Calculated properties

[PBEsol] FeB-type lanthanum monosilicide in Pnma, external pressure of 1 GPa: distance from La to its farthest first-shell neighbor = 3.247 Å, (V − V0)/V0 = -1.327 %
[PBEsol] LaAlO₃ (lanthanum aluminum oxide) in Imma, under uniaxial strain of +2% in the [001] direction: distance from La to its farthest first-shell neighbor = 3.004 Å, ⟨ε⊥⟩ = -0.440 %